Computed values

| crystal | case | theory | remark | result |
|---|---|---|---|---|
| amorphous phase of In-Ga-Zn-O with 4:2:3 cation stoichiometry | O atom (bonded to 1 Ga and 2 Zn; 2.89 Å from the defect) at interstitial H (charge -1; as a hydroxyl; nearest metals Zn at 2.3 Å, Ga at 2.5 Å, Zn at 2.6 Å, In at 2.8 Å and Zn at 2.9 Å) | HSE06 on r2SCAN geometries | such values missed their lab check; a learned potential made the glass; it may ionize in a larger cell; metals trap two of the electrons, and in HSE06 such forms are almost never as stable as charge +1; includes a lasting rearrangement of the glass; the sign means little, as η is near 1 | ¹⁷O quadrupole coupling C_Q (eQV_zz/h) 4.53 MHz |
| amorphous In-Ga-Zn oxide (In:Ga:Zn = 3:1:2) | O atom (bonded to 1 In, 1 Ga and 2 Zn; 3.93 Å from the defect) at an O vacancy (charge +2; the missing O was bonded to 1 In, 2 Ga and 1 Zn; nearest metals Zn at 2.0 Å, In at 2.1 Å, Ga at 2.2 Å, Ga at 2.3 Å and In at 3.7 Å) | LAK on r2SCAN geometries | such values missed their lab check; a learned potential made the glass; includes a lasting rearrangement of the glass | ¹⁷O quadrupole coupling C_Q (eQV_zz/h) -2.12 MHz |
| low-density amorphous InGaZnO4 (5.53 g/cm³) | O atom (bonded to 2 In and 1 Zn; 2.25 Å from the defect) at an O vacancy holding one H (charge -1; as H on metal; the missing O was bonded to 3 In and 1 Zn; nearest metals In at 1.7 Å, Zn at 2.0 Å, In at 2.5 Å, In at 2.7 Å and In at 2.8 Å) | DFT-r2SCAN | such values missed their lab check; a learned potential made the glass; it may ionize in a larger cell; metals trap two of the electrons, and in HSE06 such forms are almost never as stable as charge +1; the sign means little, as η is near 1 | ¹⁷O quadrupole coupling C_Q (eQV_zz/h) -3.02 MHz; electric field gradient asymmetry parameter 0.94 |
| a-In-Ga-O (cation ratio In:Ga = 1:2) | O atom (bonded to 2 In and 2 Ga; 2.73 Å from the defect) at an O vacancy holding two H (charge 0; as two H on metals; the missing O was bonded to 4 Ga; nearest metals Ga at 1.6 Å, Ga at 2.1 Å, Ga at 2.3 Å, Ga at 2.3 Å and Ga at 3.2 Å) | DFT-r2SCAN | such values missed their lab check; a learned potential made the glass | ¹⁷O quadrupole coupling C_Q (eQV_zz/h) -1.70 MHz; electric field gradient asymmetry parameter 0.22 |
| amorphous phase of In-Ga-Zn-O with 1:2:1 cation stoichiometry | O atom (bonded to 1 In, 2 Ga and 1 Zn at 1.85 to 2.49 Å), defect-free, melt-quenched sample 3 | LAK on r2SCAN geometries | such values missed their lab check; a learned potential made the glass | ¹⁷O quadrupole coupling C_Q (eQV_zz/h) 2.06 MHz |
| amorphous phase of In-Ga-Zn-O with 1:1:4 cation stoichiometry | O atom (bonded to 2 In and 2 Zn; 3.08 Å from the defect) at an O vacancy holding one H (charge -1; as H on metal; the missing O was bonded to 1 In and 3 Zn; nearest metals Zn at 1.6 Å, Zn at 1.8 Å, In at 2.0 Å, Zn at 2.1 Å and Zn at 3.5 Å) | LAK on r2SCAN geometries | such values missed their lab check; a learned potential made the glass; it may ionize in a larger cell; metals trap two of the electrons, and in HSE06 such forms are almost never as stable as charge +1 | ¹⁷O quadrupole coupling C_Q (eQV_zz/h) -1.88 MHz |
| amorphous phase of In-Ga-Zn-O with 2:1:1 cation stoichiometry | O atom (bonded to 3 In and 1 Ga at 1.96 to 2.35 Å), defect-free, melt-quenched sample 1 | r2SCAN with semicore states | such values missed their lab check; a learned potential made the glass | ¹⁷O quadrupole coupling C_Q (eQV_zz/h) 3.63 MHz |
| amorphous phase of In-Ga-Zn-O with 3:1:1 cation stoichiometry | O atom (bonded to 2 In and 1 Ga; to 3 In and 1 Ga without the defect; 2.89 Å from the defect) at an O vacancy holding one H (charge -1; as H on metal; the missing O was bonded to 2 In and 1 Ga; nearest metals Ga at 1.9 Å, In at 2.2 Å, In at 2.5 Å, In at 3.5 Å and In at 3.7 Å) | DFT-r2SCAN | such values missed their lab check; a learned potential made the glass; it may ionize in a larger cell; metals trap two of the electrons, and in HSE06 such forms are almost never as stable as charge +1 | ¹⁷O quadrupole coupling C_Q (eQV_zz/h) 4.28 MHz; electric field gradient asymmetry parameter 0.54 |
| Ga2O3 (amorphous) | O atom (of a hydroxyl; neighbours Ga at 1.78 Å (which has 4 O); H at 0.978 Å; 0.98 Å from the defect) at interstitial H (charge -1; as a hydroxyl; nearest metals Ga at 2.4 Å, Ga at 2.7 Å, Ga at 2.8 Å, Ga at 2.9 Å and Ga at 3.1 Å) | LAK on r2SCAN geometries | such values missed their lab check; a learned potential made the glass; metals trap two of the electrons, and in HSE06 such forms are almost never as stable as charge +1 | ¹⁷O quadrupole coupling C_Q (eQV_zz/h) 6.91 MHz; electric field gradient asymmetry parameter 0.77 |
| amorphous In-Ga-Zn oxide (In:Ga:Zn = 5:1:6) | O atom (bonded to 2 In and 1 Zn; 3.66 Å from the defect) at an O vacancy (charge +2; the missing O was bonded to 1 In, 1 Ga and 2 Zn; nearest metals Zn at 2.0 Å, Ga at 2.1 Å, In at 2.3 Å, Zn at 2.8 Å and Zn at 3.0 Å) | LAK on r2SCAN geometries | such values missed their lab check; a learned potential made the glass | ¹⁷O quadrupole coupling C_Q (eQV_zz/h) 4.91 MHz |
| amorphous In-Ga-Zn oxide (In:Ga:Zn = 1:3:2) | O atom (bonded to 2 Ga and 2 Zn at 1.87 to 2.08 Å), defect-free, quenched sample 3 | DFT-r2SCAN | such values missed their lab check; a learned potential made the glass; the sign means little, as η is near 1 | ¹⁷O quadrupole coupling C_Q (eQV_zz/h) 2.31 MHz; electric field gradient asymmetry parameter 0.93 |
| a-In-Zn-O (cation ratio In:Zn = 1:3) | O atom (neighbours Zn at 1.89 Å (which has 4 O), Zn at 1.98 Å (5 O), In at 2.13 Å (6 O), In at 2.22 Å (4 O); 3.19 Å from the defect) at an O vacancy (charge 0; the missing O was bonded to 2 In and 2 Zn; nearest metals Zn at 1.5 Å, In at 1.9 Å, In at 2.4 Å, Zn at 2.6 Å and Zn at 3.0 Å) | LAK on r2SCAN geometries | such values missed their lab check; a learned potential made the glass; it may ionize in a larger cell; includes a lasting rearrangement of the glass; the sign means little, as η is near 1 | ¹⁷O quadrupole coupling C_Q (eQV_zz/h) 2.35 MHz; electric field gradient asymmetry parameter 0.90 |
| amorphous phase of In-Ga-Zn-O with 2:1:2 cation stoichiometry | O atom (neighbours Zn at 1.99 Å (which has 4 O), In at 2.05 Å (4 O), In at 2.12 Å (5 O), Zn at 2.12 Å (4 O); 3.0 Å from the defect) at an O vacancy (charge 0; the missing O was bonded to 1 In, 1 Ga and 1 Zn; nearest metals Ga at 1.6 Å, Zn at 1.6 Å, In at 2.0 Å, In at 3.5 Å and Ga at 3.6 Å) | LAK on r2SCAN geometries | such values missed their lab check; a learned potential made the glass | ¹⁷O quadrupole coupling C_Q (eQV_zz/h) 3.30 MHz; electric field gradient asymmetry parameter 0.21 |
| amorphous phase of In-Ga-Zn-O with 1:1:2 cation stoichiometry | O atom (bonded to 2 Ga and 1 Zn at 1.82 to 2.06 Å), defect-free, melt-quenched sample 2 | DFT-r2SCAN | such values missed their lab check; a learned potential made the glass | ¹⁷O quadrupole coupling C_Q (eQV_zz/h) -4.53 MHz; electric field gradient asymmetry parameter 0.65 |
| amorphous In-Ga-Zn oxide (In:Ga:Zn = 10:1:1) | O atom (bonded to 4 In at 2.15 to 2.21 Å), defect-free, quenched sample 4 | HSE06 on r2SCAN geometries | such values missed their lab check; a learned potential made the glass; the sign means little, as η is near 1 | ¹⁷O quadrupole coupling C_Q (eQV_zz/h) -1.16 MHz |
| a-In-Zn-O (cation ratio In:Zn = 1:1) | O atom (of a hydroxyl; neighbours Zn at 2.06 Å (which has 4 O), In at 2.28 Å (6 O), In at 2.29 Å (6 O); H at 0.972 Å; 0.97 Å from the defect) at interstitial H (charge +1; as a hydroxyl; nearest metals Zn at 2.5 Å, In at 2.6 Å, In at 2.6 Å, Zn at 2.6 Å and Zn at 2.9 Å) | HSE06 on r2SCAN geometries | such values missed their lab check; a learned potential made the glass; includes a lasting rearrangement of the glass | ¹⁷O quadrupole coupling C_Q (eQV_zz/h) -5.58 MHz; electric field gradient asymmetry parameter 0.33 |
| amorphous phase of In-Ga-Zn-O with 1:3:6 cation stoichiometry | O atom (bonded to 1 Ga and 2 Zn; 3.46 Å from the defect) at an O vacancy (charge 0; the missing O was bonded to 2 Ga and 1 Zn; nearest metals Ga at 1.3 Å, Ga at 1.7 Å, Zn at 2.3 Å, Ga at 3.1 Å and Zn at 3.1 Å) | HSE06 on r2SCAN geometries | such values missed their lab check; a learned potential made the glass | ¹⁷O quadrupole coupling C_Q (eQV_zz/h) 5.11 MHz |
| a-In-Ga-O (cation ratio In:Ga = 1:1) | O atom (bonded to 1 In and 2 Ga; 3.51 Å from the defect) at an O vacancy (charge 0; the missing O was bonded to 3 In and 1 Ga; nearest metals Ga at 1.8 Å, In at 1.8 Å, In at 2.2 Å, In at 2.5 Å and Ga at 3.3 Å) | DFT-r2SCAN | such values missed their lab check; a learned potential made the glass | ¹⁷O quadrupole coupling C_Q (eQV_zz/h) 5.62 MHz; electric field gradient asymmetry parameter 0.05 |